When aqueous [Ga(NO2)(H2O)5]²⁺ (octahedral, singlet, ligand bound by 1 O; ligand, in any protonation state: nitrite) is calculated with ωB97M-V/SMD//B3LYP-D4 with no outer waters, the WBI(Ga–O_ligand) is 0.47, the minimum Ga–water Wiberg bond order is 0.38 and the maximum gallium–water bond order (Wiberg) is 0.40.
We ran ωB97M-V/SMD//B3LYP-D4 with no outer waters on [Ga(HO2)(OH)(H2O)4]+ in aqueous media (octahedral, singlet, ligand bound by 1 O, protonated at O; ligand, in any protonation state: peroxide) and found that its WBI(Ga–O_ligand) is 0.55, its Ga–OH Wiberg bond index is 0.66, its minimum Ga–water Wiberg bond order is 0.32 and its maximum gallium–water bond order (Wiberg) is 0.35.